Computed values

We ran r²SCAN on tetragonal RbKNb2O6 [P4/mmm, #123] (remark: doubtful) and found that its hole mass (harmonic mean over directions) is 1.467 m_e.